Ba2IrBiN in P4/mmm / DFT-HSE06 / N(E) within ~0.4 eV of E$_F$ 0.238 states/eV per atom
Ba$_3$O$_6$Re in I4/m / DFT-PBEsol / N(E) within ~0.4 eV of E$_F$ 0.484 states/eV per atom / spin polarization ratio near the Fermi energy 20.42 % / maximum site-projected spin moment 0.231 Bohr magnetons
InPdPt in C2/m / DFT-r2SCAN / N(E) within ~0.4 eV of E$_F$ 0.339 states/eV per atom
AlTi$_2$W in P4/mmm, neutral antisite Al on the W sublattice, 32-atom cell / DFT-PBEsol / N(E) within ~0.4 eV of E$_F$ 0.647 states/eV per atom
TiAgCu4 in F-43m / r2SCAN+SOC / N(E) within ~0.4 eV of E$_F$ 0.576 states/eV per atom
Ti16Al15Ge in I4/mmm / DFT (LDA) / N(E) within ~0.4 eV of E$_F$ 0.863 states/eV per atom
TiIr5 in Cmmm / HSE12s / N(E) within ~0.4 eV of E$_F$ 0.596 states/eV per atom
LaLiSn$_2$ in Cmcm / DFT-PBEsol / N(E) within ~0.4 eV of E$_F$ 0.301 states/eV per atom
AuCu I / DFT (LDA) / N(E) within ~0.4 eV of E$_F$ 0.302 states/eV per atom
6R-Se$_2$Ta in R3m, substitutional P impurity at the Se site (site 1 of 4), 1 in 16 / DFT-r2SCAN (remark: doubtful: the cells may differ in a second way, such as a distortion that only some of them made, so their differences needn't come from the stated change) / N(E) within ~0.4 eV of E$_F$ 0.488 states/eV per atom
Sr5Ca2 in C2/m, neutral Ca vacancy, 28-atom cell / DFT-r2SCAN / N(E) within ~0.4 eV of E$_F$ 1.209 states/eV per atom
PdNiGe in P4/nmm / MS-B86bl / N(E) within ~0.4 eV of E$_F$ 0.219 states/eV per atom
B2 FeSi / rMS-RPBEl / N(E) within ~0.4 eV of E$_F$ 0.435 states/eV per atom
HfV$_4$Zr in F$\bar{4}$3m, neutral vanadium-site vacancy, 24-atom cell / AM05 / N(E) within ~0.4 eV of E$_F$ 1.756 states/eV per atom
PdSi$_2$Zr$_2$ in Immm, neutral Pd-site vacancy, 35-atom cell / DFT-PBEsol / N(E) within ~0.4 eV of E$_F$ 0.632 states/eV per atom
HfMo$_3$V$_8$ in P3m1, neutral Mo-site vacancy (next to 4 Mo and 12 V), 36-atom cell / DFT-r2SCAN / N(E) within ~0.4 eV of E$_F$ 1.022 states/eV per atom
C$_3$Si$_8$Sn$_3$ in Cm / v2-sregTM / N(E) within ~0.4 eV of E$_F$ 0.183 states/eV per atom
IrNb$_4$Ru$_5$ in P$\bar{1}$, neutral antisite Ir on the Nb sublattice (12-fold site), 30-atom cell / r2SCAN+rVV10 / N(E) within ~0.4 eV of E$_F$ 0.647 states/eV per atom
Si$_2$Ta in P3$_2$12, substitutional Cu impurity at the Ta site, 1 in 9 / r2SCAN+rVV10 / N(E) within ~0.4 eV of E$_F$ 0.270 states/eV per atom
AuSn$_2$Zr$_6$ in P31m, neutral antisite Au on the Sn sublattice, 27-atom cell / DFT-r2SCAN / N(E) within ~0.4 eV of E$_F$ 1.021 states/eV per atom
C$_3$GeSi$_4$ in Pmn2$_1$ / OFR2 / N(E) within ~0.4 eV of E$_F$ 0.124 states/eV per atom
CaO$_4$Pd$_2$ in I4$_1$/a, neutral Ca-site vacancy, 28-atom cell / MS2 / N(E) within ~0.4 eV of E$_F$ 0.743 states/eV per atom
Al$_8$CoCu$_4$Rh$_3$ in Imm2 / DFT-r2SCAN / N(E) within ~0.4 eV of E$_F$ 0.121 states/eV per atom / ΔH$_{mix}$ relative to RhCuAl$_2$ (Cmme) and CoCuAl$_2$ (Cmme) 4.652 meV atom⁻¹
Ag$_{12}$Ga$_3$Sn in P4/mmm / DFT-PBEsol (remark: doubtful) / N(E) within ~0.4 eV of E$_F$ 0.340 states/eV per atom